We ran rev-vdW-DF2 on the dissociation step Mo(NH2)(HI)I2(ad) → Mo(NH2)I2(ad) + HI(ad) on β-Mo2N(001) with mixed Mo/N termination and found that its TS Mo···I distance (bond cleavage) is 3.58 Å, its abs(ν_imag) at the TS, rigid slab is 45 cm⁻¹, its total net Bader charge of the adsorbed species in the TS geometry is -0.83 e and its E_ZPE(TS) − E_ZPE(IS) is -0.03 eV.